{"compound": "Y6RhSe5", "space_group": "C2/m, monoclinic", "method": "r²SCAN", "atomic volume [Å³ per atom]": 24}